Crystal; Space group; System; Theory; Result
Y₂Mg₄Ca₃; P3̄m1; -; PET-OMAD-S (machine-learned potential); bulk modulus B0 30 GPa
CsAgPbF6; P312; neutral F vacancy, 27-atom cell, from the pure elements; DFT-PBEsol; E_f 2.56 eV
Ru₄VGe₃; I4/mmm; (100) surface plane, film 4.2 angstroms in thickness; DFT (r2SCAN); work function 4.84 eV
Cu₃Ag₇; P4/mmm; (101) surface plane, film 8.4 angstroms in thickness; SOGGA; calculated energy gap 0.00 eV